Q: What does r2SCAN+D3(BJ) give for a sheet of TaWS3Te (Cm) (1 layer)?
A: The formation energy is -0.78 eV per atom.

Q: What does MS2 give for Mo$_6$RhPb (#200)?
A: The density of states within about 0.4 eV of the Fermi level is 0.833 states/eV per atom.

Task: estimate the vdW-DF3-opt1 result for Ca3Hg2As2P2 (Cm) (remark: doubtful: it includes the strain energy of another functional's geometry).
Answer: energy of mixing from Ca3Hg2As4 and Ca3Hg2P4 in the C2/m structure 9.108 meV/atom

Q: What does r2SCAN meta-GGA give for the (110) face of NbCoNiAl (#216) (slab thickness = 4.2 Å)?
A: The net magnetic moment is 0.26 μB per atom.

Task: estimate the GGA-PBEsol result for Ge substituting for Si (site 3 of 7) in MoSi7C8 (P3m1) (4.76% Ge) (remark: doubtful: the cells may differ in a second way, such as a distortion that only some of them made, so their differences needn't come from the stated change).
Answer: density of states within about 0.4 eV of the Fermi level 0.117 states/eV per atom

Q: What does r2SCAN meta-GGA give for the (110) surface of Pd2AgSn (Fm-3m) (6.8 Å film)?
A: The density of states within about 0.2 eV of the Fermi level is 0.460 states/eV per atom.

Q: What does HSE06+D3(BJ) give for a freestanding sheet of Au$_2$BrI (#101) (4-layer slab) (remark: doubtful)?
A: The electron affinity is 2.70 eV.

Task: estimate the r2SCAN meta-GGA result for ullmannite-type IrSbSe (P213).
Answer: onset of strong absorption (10 per μm) 1.969 eV, reflectance at 589 nm 47.57 %, refractive index at 589 nm 5.331, refractive index at 193 nm 1.873 and extinction coefficient at 193 nm 2.396

Q: What does PBEsol+D3(BJ) give for Ga$_{Se}$[0] (site 6 of 7) in Ga$_7$AlSe$_7$S (#156) (supercell of 48 atoms) (remark: doubtful)?
A: The calculated widest gap near the Fermi level is 0.533 eV.

Task: estimate the HSE06 hybrid DFT result for Ge$_{Pd}$[0] in YPdZnGe$_2$ (#119) (supercell of 25 atoms).
Answer: density of states within about 0.4 eV of the Fermi level 0.278 states/eV per atom

Q: What does optB88-vdW give for Pd3Ni3Ag2Sn4 (P2/m)?
A: The density of states within about 0.4 eV of the Fermi level is 0.388 states/eV per atom.

Task: estimate the PBEsol+D3(BJ) result for SrBeAsH (P3m1).
Answer: mean electron effective mass 0.64 electron masses

Task: estimate the GGA-PBEsol result for the (100) face of SrRhSn (#129) (slab thickness = 11.2 Å).
Answer: density of states within about 0.2 eV of the Fermi level 0.628 states/eV per atom

Q: What does PET-MAD-S 1.6 (machine-learned potential) give for V$_{Ta}$[0] (site 2 of 4) in Ta$_4$NbCN$_4$ (#156) (40-atom supercell, elemental reference states)?
A: The formation energy is 2.82 eV.

Q: What does HSE06 hybrid DFT give for the (010) face of RbCl$_2$F (#8) (slab thickness = 6.9 Å)?
A: The surface energy is 0.11 J/m².

Task: estimate the r2SCAN+D3(BJ) result for Ge$_{Ga}$ (next to 1 Ga and 3 Se) in InGa$_3$Se$_2$S$_2$ (#164) (1 out of 18) (remark: doubtful).
Answer: net spin moment of the cell 0.250 μB and largest spin moment on one atom 0.045 μB